First-principles data

compound; system; functional; remark; jump barrier into an adjacent molybdenum vacancy [eV]
Re on Mo's site in amorphous MoN; mean over sites; RPBE on r2SCAN geometries; "not checked against measurements; a learned potential made the glass; sites were chosen for an easy hop of the host's atom"; 1.30
Li on Mo's site in amorphous MoN; mean over sites; RPBE on r2SCAN geometries; "not checked against measurements; a learned potential made the glass; other atoms move most in some hops; only 2 sites gave a value; sites were chosen for an easy hop of the host's atom"; 0.46